Within HSE06 on r²SCAN geometries, an In atom (with a share of the trapped electrons; neighbours O at 2.09, 2.12 and 2.22 Å; nearest metal Ga at 2.74 Å; 1.74 Å from the defect) at an O vacancy with one H 3.6 Å away (charge -1; as H on metal; the missing O was bonded to 3 In; the metals nearest to the vacant site are Ga at 1.7 Å, In at 1.7 Å, In at 2.3 Å, In at 3.1 Å and In at 3.1 Å) in amorphous In-Ga-Zn oxide (In:Ga:Zn = 3:1:1) (remark: such values missed their lab check, which had only other elements; a learned potential made the glass; it may ionize in a larger cell; metals trap two of the electrons, and in HSE06 such forms are almost never as stable as charge +1; the sign means little, as η is near 1) is found to have an indium-115 quadrupolar coupling C_Q of 313 MHz and an electric field gradient asymmetry parameter of 0.98.
An O atom (bonded to 1 In and 2 Ga; 2.67 Å from the defect) at an O vacancy (charge 0; the missing O was bonded to 3 Ga; nearest metals Ga at 1.9 Å, Ga at 2.2 Å, Ga at 2.4 Å, Ga at 2.6 Å and Ga at 3.9 Å) in amorphous In-Ga oxide (In:Ga = 1:5) was studied in DFT (r2SCAN) (remark: such values missed their lab check; a learned potential made the glass), where its ¹⁷O quadrupole coupling constant (C_Q) equals 1.88 MHz and its electric field gradient asymmetry parameter equals 0.84.
antiparallel (AP) GaSe-type InTe bilayer, stacked AbbA CbbC from bottom to top (site letters run upward through the stack, cations lowercase and anions uppercase) was studied in optB86b-vdW (remark: not checked against measurements), where its interlayer shear mode of rigid layers equals 13.9 cm-1 and its layer-breathing phonon frequency with the layers treated as rigid equals 19.3 cm-1.
The Ni_Al defect in α-Al2O3 (R-3c, no. 167) (total magnetic moment 0 μB for q = +1 and 1 μB for q = 0) was studied in hybrid DFT (HSE06), where its (+1/0) CTL above the VBM equals 1.48 eV and its (+1/0) CTL below the CBM equals 6.63 eV.
The etch step *RuO2 + *Cl → RuO2Cl(g) (the Ru is an adatom, and takes Cl from the terrace) on Ru(10-10) with 6.5 Cl per nm² on its terrace (0.92 nm² cell) was studied in r²SCAN+rVV10 (remark: r2SCAN+rVV10's magnetism here may be an artefact), where its Bader charge of the reacting Cl atom at the transition state equals -0.51 e.
A Ge atom (in Cl2Ge; bonded to 2 Cl, and to Ta of the surface) of reacted GeCl4 (split into Cl2Ge (on Ta) and 2 × Cl (on Ta)) on clean, distorted cubic TaN(100) surface (adsorbed at an areal density of 0.65/nm²) was studied in PBEsol ΔSCF on r²SCAN+rVV10 geometries (remark: not checked against measurements; the thin slab distorts; the surface is metastable, as it has a lower form; the slab is probably too thin, so it may be 0.4 eV off; a 3p hole stands in for the 3d one; other products may be lower), where its XPS chemical shift of Ge 3d5/2 vs. Ge bonded to 4 Cl in GeCl4(g) (adsorbate-free surface work function added) equals -6.22 eV.
Within r²SCAN+rVV10 on rev-vdW-DF2 geometries, an ordered monolayer of the phosphonic acid C4H11O3P (R-PO(OH)2 → RPO3H* + ½ H2, R = butyl) on pristine (111) facet of Pd (molecular coverage 3.81 nm⁻², 1 per periodic cell) (remark: this kind of calculation missed its lab check; r2SCAN+rVV10's magnetism here may be an artefact; such changes were mostly too negative) is found to have a work function change upon coating of -1.10 eV.
gaseous MoF2Cl (name: chlorodifluoromolybdenum) was studied in binary-encounter-Bethe (BEB) theory on Hartree-Fock orbitals with an ωB97M-V threshold (remark: not checked against measurements), where its total electron-impact ionization cross section at 10 eV equals 0.0126 Å² and its total electron-impact ionization cross section at 12 eV equals 0.113 Å².
Interstitial H next to interstitial H in cubic Sc2O3 (Ia-3) (charge 0, C1 symmetry, atom: one of the defect's two H, with 1 H and 3 Sc as neighbours) was studied in DFT (r2SCAN) (remark: the structure may be metastable in r2SCAN), where its largest eigenvalue of the on-site force-constant matrix (all other atoms held fixed) equals 36.8 eV/Å², its on-site force constant along the intermediate principal axis (all other atoms fixed) equals 1.49 eV/Å², its smallest eigenvalue of the on-site force-constant matrix with all other atoms held fixed equals 1.27 eV/Å² and its H − D isotopic difference in harmonic zero-point vibrational energy (ZPVE) equals 66 meV.
Within PBEsol ΔSCF on r²SCAN+rVV10 geometries, a C atom (bonded to 3 H and C; one of 2 alike) of intact adsorbed iPrOH on HfO2(-111) (monoclinic, hydroxylated, 2.3 terminal OH + 2.3 bridging OH + 2.3 H2O per nm²) (adsorbed at an areal density of 0.76/nm²) (remark: not checked against measurements) is found to have a C 1s BE shift relative to C bonded to 3 H and C in isolated gas-phase IPA, 2-atom average of -0.50 eV.
CH3C(O)CHCHCHCH/Pt(111) was studied in rev-vdW-DF2, where its Bader charge on the adsorbate (net) equals -0.07 e, its work function change upon adsorption at one adsorbate per 1.29 nm² equals -0.81 eV and its wavenumber of the stiffest harmonic adsorbate mode equals 3048 cm-1.
The Os_Ti defect in tetragonal SrTiO3 (charge 0, spin 1, about C1 symmetry, nucleus: Ti with 6 O at 1.89 to 2.02 Å, 3.94 Å from the atom with the most spin) was studied in hybrid DFT (HSE06) (remark: hardly checked against measurements for such a metal; some of the distortion may be the host's own), where its isotropic hyperfine parameter a for ⁴⁷Ti equals 1.06 MHz and its A_dip(⁴⁷Ti) (A∥ = A_iso + 2A_dip) equals -0.07 MHz.
Within RPBE on r²SCAN geometries, Pd diffusion by exchange with a vacancy in RuSi (Pm-3m, no. 221) (on the Ru sublattice, in a pair with one Ru vacancy) (remark: the same calculation in r2SCAN missed its lab check; may not be converged with the cell's size; an upper bound) is found to have a Q at fixed vacancy concentration of 3.20 eV.
Within LAK on r²SCAN geometries, a Ga atom (bonded to 5 O; 3.13 Å from the defect) at an O vacancy holding one H (charge +1; as H on metal; the missing O was bonded to 3 Ga; nearest metals Ga at 1.9 Å, Ga at 2.0 Å, Ga at 2.3 Å, Ga at 3.4 Å and Ga at 3.4 Å) in amorphous Ga-Zn mixed oxide with a molar Ga-to-Zn ratio of 5:1 (remark: such values missed their lab check; a learned potential made the glass; the sign means little, as η is near 1) is found to have a ⁷¹Ga quadrupole coupling constant (C_Q) of 6.0 MHz.
Within r²SCAN on r²SCAN+rVV10 geometries, a surface Ta atom (bonded to H and 10 Ta; 0.1 Å below the adsorbate-free surface's top heavy atom) beside reacted AlMe3 (split into C2H5Al (on Ta), H (on Ta) and CH3 (on Ta)) on pristine tantalum (110) substrate (adsorbed at an areal density of 0.81/nm²) (remark: other products may be lower) is found to have a net Bader charge of the tantalum atom in the ground state of 0.15 e and an atoms-in-molecules (AIM) charge on Ta with the core vacancy present and its charge counted of -0.57 e.
Within DD-PBE0 on HSE06 geometries, interstitial Ta in zinc-blende GaAs (F-43m) (charge +1, spin 1, about C3v symmetry, nucleus: Ga with 4 As at 2.38 to 2.55 Å and 1 Ta at 2.69 Å, 2.69 Å from the atom with the most spin, mean of 3 alike) is found to have a site spin magnetisation (Voronoi-cell integration) of 0.048 electrons.
interstitial Mo in amorphous La2Si2O7 (in charge state +3, E_F = (E_VBM + E_CBM)/2, averaged over the most favourable site per cell) was studied in DD-PBE0 on r²SCAN geometries (remark: not checked against measurements; a learned potential made the glass), where its incorporation energy relative to an isolated Mo atom equals -5.27 eV.
A freestanding 2.99 nm (0001) film of Cu2Al3 (P-3m1, no. 164) (30 atomic layers thick, Al surface and Cu subsurface layers 0.95 Å apart on each side before relaxation, [11-20] transport at 300 K, resolved by projection onto atom-centered spheres) was studied in DFT (r2SCAN) (remark: magnetic here, unlike the bulk, perhaps spuriously; another spin state competes), where its fraction of the ballistic conductance carried by layer 13 from the top (Al) equals 1.7 %, its fraction of the ballistic conductance carried by layer 14 from the top (Cu) equals 4.7 % and its fraction of the ballistic conductance carried by layer 15 from the top (Al) equals 1.8 %.
the gas-phase dissociation S(OH)(OtBu)⁺ → S(OH)⁺ + OtBu was studied in ωB97M-V//ωB97X-D3(BJ) (remark: not checked against measurements), where its 0 K dissociation energy equals 4.31 eV.
Within DD-r²SCAN, diffusion of interstitial B in zinc-blende ZnS (F-43m, no. 216) (path: the lowest for long-range travel, charge +3) (remark: a rival form or path lies close; not checked against measurements) is found to have a lowest principal value of the elastic dipole difference, saddle point minus orientation-averaged ground state (positive = expansive) of -7.2 eV, a second-largest eigenvalue of the migration dipole tensor P_sad − ⟨P_gs⟩, ground state averaged over its orientations, positive sign for dilation of -4.8 eV and a largest principal value of the saddle-point elastic dipole tensor relative to the orientationally averaged ground-state dipole tensor (positive for lattice expansion) of 0.0 eV.
a single molybdenum adatom at a close-packed step of V(110) was studied in transition-state theory on RPBE with PBEsol's prefactor (remark: the same calculation in r2SCAN+rVV10 missed its lab check on barriers; the adatom is metastable, as it's lower once it enters or rearranges the surface), where its hopping rate per path along the step edge, at its foot, at 25 °C equals 1.3e+08 s⁻¹, its hopping rate per path along the step edge, at its foot, at 100 °C equals 9.1e+08 s⁻¹, its hopping rate per path along the step edge, at its foot, at 250 °C equals 8.3e+09 s⁻¹ and its hopping rate per path along the step edge, at its foot, at 400 °C equals 2.9e+10 s⁻¹.
N/Al(110) (single adatom) was studied in r²SCAN+rVV10, where its minimum adatom–Al distance at the TS of the lowest-barrier hop equals 1.86 angstrom, its perpendicular height at the transition state for the most favourable hop, referenced to the clean surface's highest atom equals 0.29 angstrom, its atoms-in-molecules (AIM) charge at the saddle point of the minimum-barrier hop equals -2.44 e and its absolute Hirshfeld spin moment of the adatom at the saddle point of the easiest hop equals 0.00 μ_B.
Within DFT (r2SCAN), the C_O defect in tetragonal rutile SnO2 (total spin moment of 1 μB in the +5 charge state and 0 μB in the +4 charge state, with a metastable structure in the +4 charge state) (remark: it has rearranged away from the named sites; one charge is never the lowest (negative U); the same atoms are lower as another defect; an unsure charge correction; such barriers missed their lab check, and real ones can be far lower) is found to have a classical thermal barrier for hole capture from the 1D configuration-coordinate model, starting charge state +4 of 0.06 eV.
The Hf_La–Vac_La complex in A-type La2O3 (charge -2, on the O site with 4 La at 2.37 to 2.45 Å, atom: O with 1 Hf at 2.09 Å and 3 La at 2.48 to 2.72 Å, 2.1 Å from the defect) was studied in r²SCAN ΔSCF (remark: such values missed their lab check), where its O 1s core-level shift relative to the same site in the perfect crystal equals 0.14 eV, its O 1s core-level shift with respect to the site-averaged pristine bulk value equals -0.12 eV, its initial-state O 1s binding-energy shift with respect to the corresponding site in the pristine crystal equals -0.12 eV and its final-state relaxation contribution to the O 1s BE shift from the perfect-lattice value at the same site equals 0.26 eV.